| compound | symmetry | functional | result |
|---|---|---|---|
| Ti4Mo2TcAg | P4mm, No. 99 | GGA-PBE | calculated band gap 0.0 eV |
| Ta3SeI4Br3 | P3m1 | r2SCAN+rVV10 | lattice thermal conductivity in its worst direction at 300 K by the Boltzmann equation in r2SCAN 1.01 W/(m K); share of the lattice thermal conductivity that is tunnelling between modes at 300 K by the Boltzmann equation in r2SCAN 2 %; mean width of the phonons, as a share of their frequency, in r2SCAN with dispersion forces at 300 K 0.8 %; ratio of the lattice thermal conductivity in r2SCAN with dispersion forces at 300 K in the best direction to that in the worst 4.3; free path beyond which half of the heat is carried at 300 K by the Boltzmann equation in r2SCAN 61.8 nm; mean lattice thermal conductivity with one isotope of each element at 300 K by the Boltzmann equation in r2SCAN 3.21 W/(m K) |
| LiAuS2 | Cm, No. 8 | GGA-PBE | density 5.08 g/cm³; energy above competing phases 65 meV/atom; cohesive energy 3.19 eV/atom |
| KNb3S6 | P21/m, No. 11 | r2SCAN meta-GGA | magnetic moment 0.0 μB per atom |
| SrHgPb | P63mc, No. 186 | DFT-LDA | volume 28 Å³ per atom |
| Ti5CuSb2 | I4/mcm | r2SCAN meta-GGA | calculated band gap 0.0 eV |
| Li2NiGa | F-43m | r2SCAN meta-GGA | phonon-limited resistivity at 300 K along the best direction in r2SCAN 8.28 μΩ cm; ratio of the highest to the lowest resistivity by direction in r2SCAN 1; phonon-limited resistivity at 77 K by Ziman's formula 1.20 μΩ cm; rise of the phonon-limited resistivity with temperature at 300 K in r2SCAN 0.38 % per K; Drude lifetime of the electrons at 300 K in r2SCAN 12.3 fs; plasma energy in r2SCAN 6.93 eV |
| BaY2Bi4Te2 | P4mm, No. 99 | rev-vdW-DF2 | magnetic moment 0.0 μB per atom |
| CrSnO2F | P4mm, No. 99 | HSE06 hybrid DFT | calculated band gap 2.5 eV |
| α-lithium gallate | R-3m, No. 166 | r2SCAN+rVV10 | formation energy -2.2 eV per atom |
| MAX-phase Hf2SnN | - | r2SCAN meta-GGA | volume 17 Å³ per atom |
| BaIr2B2 | I4/mmm, No. 139 | r2SCAN meta-GGA | phonon-limited resistivity at 300 K along the best direction in r2SCAN 23.50 μΩ cm; ratio of the highest to the lowest resistivity by direction in r2SCAN 1.86; phonon-limited resistivity at 77 K by Ziman's formula in r2SCAN 3.26 μΩ cm; rise of the phonon-limited resistivity with temperature at 300 K in r2SCAN 0.423 % per K; Drude lifetime of the electrons at 300 K in r2SCAN 16.8 fs; plasma energy in r2SCAN 3.24 eV |